DFT results

1. (111) face of bare silver, ordered monolayer of the thiol C6HF5S (R-SH → RS* + ½ H2, R = pentafluorophenyl), 2.78 molecules per square nanometre, with 1 in the computational cell: rev-vdW-DF2 (remark: this kind of calculation missed its lab check; without the metal adatoms that real thiolates bind; such tilts were far too large) tilt of the tails from the surface normal 46 degrees